Simulation summary

C2MgSSc4 (#187) by DFT (PBEsol) → lowest q = 0 optical phonon frequency ν_opt (minus sign if imaginary) 78.72 1/cm